At the GGA-PBEsol level, LaAgIn3 (I4mm) shows a bulk elastic modulus of 68 GPa.
At the HSE03 level, Sn₃Ge (Fm3̄m) shows a calculated electronic band gap of 0.00 eV.